Task: estimate the r²SCAN result for Na(Li) in layered LiRhO2 in #166 (substitution level 1/13).
Answer: substitution energy E_sub 0.53 eV

Q: What does r²SCAN give for neutral Al(Zn) in Ba4ZnAl in #123 (simulation box of 24 atoms)?
A: The mean outward relaxation of the nearest neighbours around the defect is 0.010 Å and the maximum host-atom displacement is 0.010 Å.

Task: estimate the HSE06 result for Sb substituting for Ge (site 2 of 2) in Sn2GeSi5 in P3m1 (1 in 6) (remark: doubtful).
Answer: M_tot per cell 0.500 μB and maximum local spin moment 0.028 μB

Task: estimate the AM05 result for Fe(Pd) in C11b Ti2Pd (substitution level 1/9) (remark: doubtful: it includes the strain energy of another functional's geometry).
Answer: substitution energy E_sub 0.86 eV

Task: estimate the PBEsol result for LaPt2Zn2 in #139.
Answer: electronic density of states near the Fermi level (within about 0.2 eV) 0.424 states/eV per atom

Task: estimate the HSE03 result for β-NaN3(11-20) (film thickness 10.9 Å).
Answer: IP 6.02 eV

Q: What does HSE06 give for RbScS2(11-20) in #166 (film thickness 5.7 Å)?
A: The surface energy is 0.59 J m⁻².

Q: What does HISS give for HfZrCN in #119?
A: The electronic density of states near the Fermi level (within about 0.4 eV) is 0.188 states/eV per atom.

Task: estimate the r²SCAN result for SrAg3Ga2 in #191.
Answer: electronic density of states near the Fermi level (within about 0.4 eV) 0.433 states/eV per atom

Task: estimate the optB88-vdW result for HfVF6 in #225.
Answer: maximum local spin moment 2.666 μB

Q: What does HSE06 give for a neutral Mo vacancy in MoSi in P4/nmm (32-atom cell)?
A: The electronic density of states near the Fermi level (within about 0.4 eV) is 0.313 states/eV per atom.

Q: What does HISS give for the (101) surface of MnFe2F8 in I-42m (8.7 Å film) (remark: not the ground state)?
A: The computed band gap is 3.56 eV.

Q: What does PBEsol give for Cs2Na3Br5 in C2/m?
A: The effective mass of electrons is 0.34 m_e.

Q: What does LDA give for Bi(Te) (site 4 of 6) in BeHg2Te3 in #156 (substitution level 1/24) (remark: doubtful)?
A: The M_tot per cell is 0.179 μB and the maximum local spin moment is 0.026 μB.

Q: What does EAM (force field) give for PdCu2Ag6 in #71?
A: The B_0 is 116 GPa.

Task: estimate the HSE06 result for Mg(Ag) (next to 6 Ag and 3 Se) in CsAg3Se2 in #12 (substitution level 1/18).
Answer: computed max. energy gap near E_F 1.026 eV and computed energy gap between occupied and unoccupied states 0.000 eV

Task: estimate the B1WC result for Cu2CdGeTe4 in I-42m.
Answer: computed energy gap between occupied and unoccupied states 0.697 eV

Q: What does HSE06 give for Fe3N2 in #62?
A: The electronic density of states near the Fermi level (within about 0.4 eV) is 0.301 states/eV per atom, the spin polarization near the Fermi level is -18.10 % and the maximum local spin moment is 3.286 μB.

Task: estimate the PET-OMat-S (machine-learned potential) result for a neutral Mg vacancy (next to 12 Mg) in Mg14InBi in P-6m2 (48-atom cell, from the pure elements).
Answer: formation energy E_f 0.78 eV

Task: estimate the TM result for Pt(V) in tetragonal LaVO4 in #141 (dopant: Pt, 25%).
Answer: M_tot per cell 1 μB and maximum local spin moment 0.425 μB

Q: What does r²SCAN give for Ti3ZnN in #63?
A: The cell length a is 3.063 Å, the b is 10.63 Å and the lattice constant c is 8.292 Å.

Task: estimate the PBEsol result for neutral H(i) in NbVCu2Ge4 in #99 (32-site supercell, all Δμ = 0 relative to the elemental phases).
Answer: formation energy E_f 0.63 eV

Task: estimate the N12 result for Sc2NiIn2Sn4(100) in #65 (film thickness 8.5 Å).
Answer: electronic density of states near the Fermi level (within about 0.2 eV) 0.698 states/eV per atom

Q: What does r2SCAN+SOC give for neutral Nb(Al) in Nb6PtAl in #200 (32-site supercell, all Δμ = 0 relative to the elemental phases) (remark: doubtful: it includes the strain energy of another functional's geometry)?
A: The formation energy E_f is 0.76 eV.

Q: What does HSE06 give for Hg(Cd) (site 2 of 2) in Cd3ZnS4 in #115 (substitution level 1/12)?
A: The substitution energy E_sub is 1.09 eV.

Measurements on ZrO2 (phase not stated) find an electron affinity of 2.5 eV.
Task: estimate the r2SCAN+D3(BJ)-ATM result for the (110) surface of ZrO2 in Pca21 (10.9 Å film).
Answer: electron affinity (EA) 1.83 eV

Q: What does Stillinger-Weber (force field) give for Cd2Hg8Se3STe6 in #6?
A: The atomic volume is 31.1 Å^3/atom.

Task: estimate the HSE06 result for CsIBr2(11-20) in #166 (film thickness 16.1 Å).
Answer: IP 6.60 eV

Q: What does PBEsol give for neutral Vac(As) (site 6 of 8) in In3AlAs4 in #160 (simulation box of 48 atoms) (remark: doubtful: it relaxed to a cell whose proportions differ from the given one's by over 8%)?
A: The M_tot per cell is 0.333 μB and the maximum local spin moment is 0.036 μB.

Q: What does AM05 give for Zr2Rh2InGa in #38 (remark: doubtful: it includes the strain energy of another functional's geometry)?
A: The formation energy referenced to the P-6m2 phases of ZrRhGa and ZrRhIn is 22.39 meV atom⁻¹.

Task: estimate the PBEsol+DMFT result for Sc2NbB6 in #191.
Answer: largest lasting magnetic moment of any d shell in the paramagnetic regime 0.017 μB, highest instantaneous on-site magnetic moment of the d electrons 1.673 μB and quasi-particle mass in units of the bare band mass 1.022

Q: What does MACE-MPA-0 (machine-learned potential) give for Ti4WCo3 in #123?
A: The atomic volume is 13.9 Å^3/atom.